Calculations on BaSnS₃(010) surface in Pnma (5.9 Å slab) with GGA-PBEsol yield an ionisation energy of 5.60 eV.
Calculations on a free-standing 2D crystal of USbAsO₆ in Cm (1-layer-thick film) with HSE06+D3(BJ) (remark: doubtful) yield an ionisation energy of 6.97 eV.
Calculations on IrPTe(001) surface in P2₁3 (6.0 Å slab) with GGA-PBEsol yield an ionisation energy of 4.92 eV.
Calculations on Tl₂CdGeS₄(100) surface in I4̄2m (3.8 Å slab) with HSE yield an ionisation energy of 6.17 eV.